With r2SCAN+rVV10, we obtain for Hf(NEtMe)4 adsorbed on hydroxylated monoclinic ZrO2(-111), with 4.5 bridging OH per nm² (coverage 0.75 per nm², intact) (remark: at best metastable, as a reacted form is lower in r2SCAN+rVV10; a bond of the surface opens) a shortest adsorbate–surface N–Zr distance of 2.41 angstrom, a shortest adsorbate–surface Hf–O distance of 2.17 angstrom, a largest-magnitude change in Hf-N bond length on adsorption (signed) of 0.321 angstrom, a largest-magnitude change in C-N bond length on adsorption (signed) of 0.036 angstrom and a largest-magnitude change in C-H bond length on adsorption (signed) of -0.020 angstrom.